Crystal	Space group	Case	Theory	C33 [GPa]	C44 [GPa]	VRH Poisson's ratio	Polycrystalline longitudinal elastic wave velocity vl [km s⁻¹]	vt (polycrystal) [km s⁻¹]	Debye temperature from elastic wave velocities [K]
Sn₂Ti₃Zr₃Si	P6̄2m	-	DFT-PBEsol	162.3	91.84	0.265	5.777	3.267	403.5
Pt₅ScAs	P4/mmm	constrained to the YPt₅As lattice	DFT-r2SCAN	224.5	56.35	0.332	3.963	1.987	257.8
YTlSeTe	P-6m2	-	DFT-HSE06	64.95	20.46	0.262	3.133	1.779	185.7
Ag₃RhCa₄	R3̄m	-	DFT-HSE06	76.33	19.99	0.299	3.737	2.002	229.5